Computed values

LaCuAlSi2 in No. 119, (100) slab, 6.1 Å thin film by GGA-PBEsol => E_surf 1.2 J/m2